DFT results

DFT-HSE06 run on TlFe2PdCl8 (thallium iron palladium chloride) in C2/m, monoclinic finished: maximum absolute site-projected moment within Fe spheres = 3.89 Bohr magnetons, maximum absolute site-projected moment within Pd spheres = 0.58 Bohr magnetons, maximum absolute site-projected moment within Cl spheres = 0.15 Bohr magnetons
DFT-r2SCAN run on BaPdGaGe2 (barium palladium gallium germanide) in I-4m2, tetragonal finished: real permittivity ε′ at 633 nm = -4.7, imaginary part of the relative permittivity at 633 nm = 21
DFT-r2SCAN run on Sc3ON2 in Immm, orthorhombic finished: ρλ along the worst axis = 15.8 ×10⁻¹⁶ Ω m²
DFT-r2SCAN run on intermetallic Y5Rh4Ir in P4/mmm, tetragonal finished: ρλ along the worst axis = 22.0 ×10⁻¹⁶ Ω m², spin polarization P of the electric current = -1 %
DFT-r2SCAN run on BaPt2Ge2 (barium platinum germanide) in C2/m, monoclinic finished: L* value = 74, CIELAB red-green coordinate a* = -3, b* = 8, C*_ab = 9
DFT-HSE06 run on CaFe5O7 (calcium iron oxide) in P21/m, monoclinic finished: calculated band gap = 1.1 eV
DFT-r2SCAN run on Rh3Sn2 in P-3m1 finished: shortest Rh–Sn distance = 2.60 Å
DFT-r2SCAN run on double perovskite Ba2InSbO6 finished: Sb 5s PDOS per atom integrated over occupied states = 0.7, mean energy of the filled antimony 5s states measured from the valence band edge = -7.67 eV, Sb 5p PDOS per atom integrated over occupied states = 1.1, mean energy of the filled antimony 5p states measured from the valence band edge = -4.29 eV, O 2p PDOS per atom integrated over occupied states = 5.2, mean energy of the filled oxygen 2p states measured from the valence band edge = -1.69 eV
r2SCAN with spin–orbit coupling run on K2PbHgF6 (potassium lead mercury fluoride) in P4mm, tetragonal finished: valence-band spin-splitting energy = 0.00 meV, conduction-electron spin splitting = 9 meV, conduction band spin splitting parameter α_c = 0.22 eV Å
DFT-r2SCAN run on PuNbO4 (plutonium niobium oxide) in C2/c, monoclinic finished: size of the spin moment per plutonium atom with spin-orbit interaction included = 4.23 Bohr magnetons
DFT-r2SCAN run on intermetallic Mg5Ni3 in C2/c, monoclinic finished: width of the hyperbolic frequency range = 0.00 eV, mean imaginary part of the interband dielectric function from 800 to 2500 nm = 46
r2SCAN+U run on LiMnAsO4 in Pnma, orthorhombic finished: average Bader volume of Li = 3.2 Å^3, average Bader volume of Mn = 10.4 Å^3, average Bader volume of As = 7.7 Å^3, average Bader volume of O = 15.0 Å^3